Simulation summary

| formula | system | theory | remark | result |
|---|---|---|---|---|
| oxygen interstitial close to the amorphous Al2O3/amorphous InGa3Zn2O8 interface | site in a-InGa3Zn2O8 at 1.6 Å from interface no. 2, bound to 1 O in the +2 state and to 2 Ga plus 1 Zn in the -2 state | TASK | one site in one model; the glass itself may hold the carrier; includes a wider rearrangement of the stack; not converged with the cell's size; the same calculation in HSE06 missed its lab check | E_t − E_v (+2/+1), a-InGa3Zn2O8 0.36 eV |
| a-InGaZnO (In:Ga:Zn = 1:3:2) with one O atom replaced by N | O site coordinated by one Ga (1.79 Å), two Zn (1.94, 2.10 Å) and one In (2.41 Å) in the pristine host | HSE06 | a learned potential made the glass; not checked against measurements, and a related check on crystals missed; a single hole may be bound too weakly; one site in one model; includes a lasting rearrangement of the glass | (+/0) thermodynamic transition level below the conduction band edge 0.80 eV; (+/0) thermodynamic transition level above the valence band edge 2.01 eV |
| CH3Cl* → CH3* + Cl* on Co(0001) | - | RPBE//rev-vdW-DF2 | not checked against measurements | reaction energy relative to isolated adsorbed species, without coadsorbate interactions -1.27 eV |
| TiBr4 adsorbed on Si-terminated C54-TiSi2(111) | - | optB88-vdW//rev-vdW-DF2 | the same calculation in rev-vdW-DF2 missed its lab check; some starts fell apart, so it may be short-lived | adsorption energy E_ads (negative = bound) -0.98 eV; E_form (ref. Ti(s), HBr(g), H2(g)) -6.14 eV |